Computed values

Q: What does rSCAN give for hcp silver (P6₃/mmc)?
A: The average DOS within approximately ±0.2 eV of the Fermi level is 0.279 states/eV per atom.

Task: estimate the PBEsol result for rhombohedral Ca1 Ge2 Mg1 Si2 (R3m).
Answer: average DOS within approximately ±0.2 eV of the Fermi level 0.210 states/eV per atom, modulus of rigidity (Hill average) 36.50 GPa, E_Hill 91.34 GPa, elastic constant C11 123.0 GPa, elastic constant C12 46.40 GPa and elastic constant C13 32.40 GPa

Task: estimate the LDA result for trigonal Cd3 S2 Se1 (P-3m1).
Answer: average DOS within approximately ±0.2 eV of the Fermi level 0.248 states/eV per atom

Q: What does PBE give for the (100) surface of W2MoSi6 (C2/m) (17.8 Å film)?
A: The average DOS within approximately ±0.2 eV of the Fermi level is 0.254 states/eV per atom.